First-principles data

crystal; symmetry; method; remark; excess enthalpy over a mechanical mixture of F4̄3m LiZrCu₄ and F4̄3m LiZrAu₄ [meV per atom]
LiZrCuAu₃; R3m, rhombohedral; GGA-PBEsol; doubtful: the cell and its end members may not have kept one structure; -59.58
LiZrCu₂Au₂; Imm2, orthorhombic; MACE-MPA-0 (machine-learned potential); doubtful: the cell and its end members may not have kept one structure; -77.95
LiZrCu3Au; R3m; MS0; doubtful: the cell and its end members may not have kept one structure; -65.03